crystal & symmetry & system & experimental value & functional & remark & result \\
\hline
Hf$_2$Si (dihafnium silicide) & R-3m, #166 & on the lattice of Ti2Si & - & rev-vdW-DF2 & - & density of states within about 0.2 eV of the Fermi level 0.290 states/eV per atom; shear modulus (Hill average) 35.21 GPa; Young's modulus (Hill average) 99.82 GPa; elastic constant C11 207.6 GPa; elastic constant C12 198.6 GPa; elastic constant C13 191.1 GPa \\
Ti$_2$PtCu & P4/mmm, #123 & - & - & SCAN & - & density of states within about 0.2 eV of the Fermi level 1.029 states/eV per atom; mean Fermi velocity 2.923 10⁵ m/s \\
NbIr$_3$ & Pm-3m, #221 & at 7.5 GPa & - & GGA-PBEsol & - & density of states within about 0.2 eV of the Fermi level 0.371 states/eV per atom; mean Fermi velocity 6.424 10⁵ m/s; shear modulus (Hill average) 236.8 GPa; Young's modulus (Hill average) 588.7 GPa; elastic constant C11 615.6 GPa; elastic constant C12 264.9 GPa \\
eta-AuSn$_4$ & Ccce, #68 & - & - & LAK & doubtful & density of states within about 0.2 eV of the Fermi level 0.365 states/eV per atom \\
WCrO$_6$ & P4/mmm, #123 & - & - & GGA-PBE & - & density of states within about 0.2 eV of the Fermi level 0.449 states/eV per atom \\
SnP (tin monophosphide) & Fm-3m, #225 & on the lattice of SnAs & - & PW91 & - & density of states within about 0.2 eV of the Fermi level 0.371 states/eV per atom; mean Fermi velocity 12.54 10⁵ m/s \\
WSe3 & P4/nmm & - & - & revPBE & doubtful & density of states within about 0.2 eV of the Fermi level 0.325 states/eV per atom \\
PbSi$_4$C$_4$Sn & P3m1, #156 & +2.4% biaxial strain in the (0001) plane & - & GGA-PBEsol & - & density of states within about 0.2 eV of the Fermi level 0.192 states/eV per atom \\
orthorhombic nickel germanide & Pnma, #62 & - & - & RPBE & - & density of states within about 0.2 eV of the Fermi level 0.296 states/eV per atom \\
ScTaNb$_2$Mn$_2$ & Imm2, #44 & at 5 GPa & - & revPBE & - & density of states within about 0.2 eV of the Fermi level 0.724 states/eV per atom \\
MnNbC$_2$ & Amm2, #38 & - & - & GGA-PBE & - & density of states within about 0.2 eV of the Fermi level 0.510 states/eV per atom; mean Fermi velocity 3.626 10⁵ m/s; spin polarisation near the Fermi level -32.11 %; largest spin moment on one atom 0.962 μB \\
Co$_2$Ni & P-3m1, #164 & - & - & vdW-DF-C09 & - & density of states within about 0.2 eV of the Fermi level 0.984 states/eV per atom; mean Fermi velocity 3.249 10⁵ m/s; spin polarisation near the Fermi level -67.08 %; largest spin moment on one atom 1.594 μB \\
SiGe & I-4m2, #119 & - & - & r²SCAN & - & density of states within about 0.2 eV of the Fermi level 0.352 states/eV per atom; mean Fermi velocity 13.74 10⁵ m/s \\
NbOTe & - & sheet & - & r²SCAN & - & density of states within about 0.2 eV of the Fermi level 1.016 states/eV per atom \\
Ni$_7$Pt & Fm-3m, #225 & - & - & WC & - & density of states within about 0.2 eV of the Fermi level 1.638 states/eV per atom; spin polarisation near the Fermi level -76.49 %; largest spin moment on one atom 0.787 μB \\
LaPd & Cmcm & - & - & r²SCAN & - & density of states within about 0.2 eV of the Fermi level 0.725 states/eV per atom; mean Fermi velocity 5.189 10⁵ m/s \\
BaSrRu$_2$O$_6$ & Imm2, #44 & +3% uniaxial strain along [010] & - & AM05 & - & density of states within about 0.2 eV of the Fermi level 0.808 states/eV per atom; spin polarisation near the Fermi level 1.85 %; largest spin moment on one atom 0.671 μB \\
PtMn & P4/mmm & -0.5% biaxial strain in the (110) plane & unstrained PtMn (tetragonal, P4/mmm): ordered moment = 4.3 μB (for Mn, 290 K) & GGA-PBEsol & not the ground state & density of states within about 0.2 eV of the Fermi level 0.623 states/eV per atom; mean Fermi velocity 4.789 10⁵ m/s; spin polarisation near the Fermi level -6.79 %; largest spin moment on one atom 3.618 μB; energy relative to the unstrained cell 0.730 meV/atom; mean in-plane stress, positive in tension -1.378 GPa \\
AlB2-type yttrium diboride & P6/mmm, #191 & +2% biaxial strain in the (0001) plane, other dimensions held & - & GGA-PBEsol & - & density of states within about 0.2 eV of the Fermi level 0.325 states/eV per atom; mean Fermi velocity 6.009 10⁵ m/s \\
TaRhCo$_2$ & P4/mmm, #123 & - & - & GGA-PBE & - & density of states within about 0.2 eV of the Fermi level 0.879 states/eV per atom; mean Fermi velocity 2.984 10⁵ m/s; Drude plasma energy (mean over directions) 4.500 eV; Drude plasma energy (in the basal plane) 4.446 eV; Drude plasma energy (along c) 4.606 eV; resistivity times mean free path, ρλ (mean over directions) 9.973 10⁻¹⁶ Ω m² \\
SrAl$_4$ & I4/mmm, #139 & - & - & LAK & - & density of states within about 0.2 eV of the Fermi level 0.223 states/eV per atom \\
Pb$_4$As & I4/mmm, #139 & - & - & GGA-PBE & - & density of states within about 0.2 eV of the Fermi level 0.496 states/eV per atom \\
WMoCuAl$_5$ & P4/mmm, #123 & +1.6% biaxial strain in the (001) plane & - & LDA & doubtful & density of states within about 0.2 eV of the Fermi level 0.126 states/eV per atom \\
Mn$_2$NiGaN & P4/mmm, #123 & +3.6% shear strain between [001] and [100] & - & LDA & - & density of states within about 0.2 eV of the Fermi level 0.582 states/eV per atom; spin polarisation near the Fermi level -6.13 %; largest spin moment on one atom 1.401 μB; energy relative to the unstrained cell 3.115 meV/atom; shear stress 2.777 GPa \\